{"compound": "FePd₆Sn", "space_group": "P4/mmm", "method": "r2SCAN", "computed E_gap with SO coupling [eV]": 0.00}
{"compound": "IrPt₃Sn₄", "space_group": "P2/m", "method": "r2SCAN", "single-crystal elastic constant C44 [GPa]": 29.5, "single-crystal elastic constant C55 [GPa]": 71.2, "single-crystal elastic constant C66 [GPa]": 72.3, "single-crystal elastic constant C15 [GPa]": 0.6, "single-crystal elastic constant C25 [GPa]": 2.5, "single-crystal elastic constant C35 [GPa]": -1.3}
{"compound": "Sr₂LaTaO₆", "space_group": "C2/m", "method": "r2SCAN", "average atomic basin volume of strontium from Bader analysis [Å^3]": 17.4, "average atomic basin volume of lanthanum from Bader analysis [Å^3]": 18.1, "average atomic basin volume of tantalum from Bader analysis [Å^3]": 9.0, "average atomic basin volume of oxygen from Bader analysis [Å^3]": 15.0}
{"compound": "LiTh₂Si₂", "space_group": "P4/mbm", "method": "r2SCAN", "Drude plasma frequency [eV]": 2.75, "rms band velocity at the Fermi level [×10⁵ m/s]": 5.76, "λ × ρ_0 [×10⁻¹⁶ Ω m²]": 37.9, "plasma frequency along the direction where it is lowest [eV]": 1.93, "ω_p,max [eV]": 3.91, "ρ × λ (best axis) [×10⁻¹⁶ Ω m²]": 18.5}
{"compound": "Ni3Co2Se8", "space_group": "C2/m", "method": "r2SCAN", "electronic DOS at the Fermi energy [per eV per atom]": 0.43}
{"compound": "Mg5WIr6", "space_group": "Immm", "method": "r2SCAN", "remark": "metallic, and in good metals electrons carry most of the heat", "ratio of bulk modulus to shear modulus": 1.88, "longitudinal wave velocity [km s⁻¹]": 4.74, "transverse wave speed c_T [km s⁻¹]": 2.64, "average sound velocity [km s⁻¹]": 2.94, "Debye temperature [K]": 357, "minimum lattice thermal conductivity [W/m·K]": 0.93}
{"compound": "VPd₆Cu₂", "space_group": "C2/m", "method": "r2SCAN", "⟨q_Bader⟩(V) [e]": 1.30, "⟨q_Bader⟩(Pd) [e]": -0.27, "⟨q_Bader⟩(Cu) [e]": 0.16}
{"compound": "Ta₂CrRu", "space_group": "P4/mmm", "method": "r2SCAN", "E_form [eV atom⁻¹]": -0.29}
{"compound": "RbAuF2", "space_group": "P63/mmc", "method": "r2SCAN shifted to the HSE06 gap", "threshold energy for direct absorption of 1 per micrometer [eV]": 5.93, "computed absorption onset energy minus bandgap [eV]": 1.38, "threshold energy for direct absorption of 10 per micrometer [eV]": 5.97, "coefficient of direct absorption for 589 nm light [per μm]": 0.00, "ideal PCE at 0.5 μm absorber thickness (direct transitions only) [%]": 0.0}
{"compound": "K₂HoScS₄", "space_group": "P2/m", "method": "r2SCAN", "d_NN(Sc–S) [Å]": 2.63, "d_NN(Ho–S) [Å]": 2.72, "d_NN(K–S) [Å]": 3.13}
{"compound": "TiPt₁₂Zn₃", "space_group": "P4/mmm", "method": "r2SCAN", "E_form [eV atom⁻¹]": -0.53}
{"compound": "LiAgIn₂Te₄", "space_group": "I4̄2m", "method": "r2SCAN+rVV10 shifted to the HSE06 gap", "computed absorption onset energy minus bandgap [eV]": 0.08, "threshold energy for direct absorption of 10 per micrometer [eV]": 2.27, "coefficient of direct absorption for 589 nm light [per μm]": 6.8, "ideal PCE at 0.5 μm absorber thickness (direct transitions only) [%]": 30.1}